An O atom (neighbours In at 2.11 Å (which has 6 O), In at 2.16 Å (6 O), In at 2.21 Å (6 O), Zn at 2.22 Å (5 O)) in amorphous In-Ga-Zn-O (In:Ga:Zn = 3:2:1) (quenched sample no. 6, free of defects, convolved with a 1 eV broadening function, energies calibrated on the observed peak of ZnO) was studied in r2SCAN with a full core hole (remark: such values missed their lab check; a learned potential made the glass), where its onset of the O K-edge absorption (where the cross-section reaches 0.25 Mb) equals 531.44 eV, its centroid of the O K-edge absorption (over 528 to 548 eV) equals 538.28 eV, its peak energy of the O K-edge absorption (1st of 4 peaks) equals 532.9 eV, its peak energy of the O K-edge absorption (2nd of 4 peaks) equals 535.6 eV, its peak energy of the O K-edge absorption (3rd of 4 peaks) equals 538.1 eV and its peak energy of the O K-edge absorption (4th of 4 peaks) equals 540.4 eV.